ZnSnF6 (R-3) / PBE / formation energy -2.41 eV per atom